1. Cu2InO4 [I4_1/a, tetragonal]: PBEsol (remark: doubtful) bulk modulus K 171 GPa
2. TiTaCuC [R3m]: PBEsol bulk modulus K 174 GPa
3. MgHg2Zn2Te5 [Imm2]: PBEsol bulk modulus K 44 GPa
4. PtAlGe [F-43m]: PET-OMAD-S (machine-learned potential) bulk modulus K 124 GPa
5. RbAgAsCl6 [C2, monoclinic]: SevenNet-l3i5 (machine-learned potential) bulk modulus K 12 GPa
6. V4W [R-3m]: PET-OMat-S (machine-learned potential) bulk modulus K 189 GPa
7. LaYH4 [P4/mmm, tetragonal], 1/1 superlattice: SevenNet-l3i5 (machine-learned potential) bulk modulus K 72 GPa
8. Au2In [Cmc2_1, orthorhombic]: PBEsol bulk modulus K 102 GPa
9. Hf3Ti3Mo2WCu3 [Imm2]: PET-MAD-S 1.6 (machine-learned potential) bulk modulus K 145 GPa
10. Zr2Pt3Al [R-3m, rhombohedral]: MACE-MPA-0 (machine-learned potential) bulk modulus K 179 GPa
11. CuTa2Sb3 [P-4m2]: LDA bulk modulus K 148 GPa
12. Li3NbV2Co3Al3 [Imm2, orthorhombic]: PET-OMat-S+D3(BJ) (machine-learned potential) bulk modulus K 149 GPa
13. Ti2CB [P-3m1, trigonal]: SevenNet-0 (machine-learned potential) bulk modulus K 237 GPa
14. AgCNSe [Pnnm]: PET-OMat-S (machine-learned potential) bulk modulus K 6 GPa
15. PdIn [Pm-3m, cubic]: PBEsol bulk modulus K 138 GPa
16. CsLuSTe [R3m]: PET-OMat-S (machine-learned potential) bulk modulus K 34 GPa
17. In5Sb3Te3 [Pmm2, orthorhombic]: GAM bulk modulus K 21 GPa
18. MgZr3N [Pm-3m]: PBEsol bulk modulus K 136 GPa
19. WRh4 [I4/m, tetragonal]: PET-OMat-S (machine-learned potential) bulk modulus K 254 GPa
20. MgScAu2 [P4/mmm]: PBEsol bulk modulus K 97 GPa
21. HfZn3 [Pm-3m, cubic]: PET-OMat-S (machine-learned potential) bulk modulus K 99 GPa
22. ordered Ta0.5Nb0.5Mo3 [P4/mmm, tetragonal]: PBEsol bulk modulus K 260 GPa
23. La2Zn2AsSbO2 [P4mm, tetragonal]: PET-MAD-S 1.6 (machine-learned potential) bulk modulus K 65 GPa
24. TaPdCu [P-6m2, hexagonal]: MACE-MPA-0 (machine-learned potential) bulk modulus K 191 GPa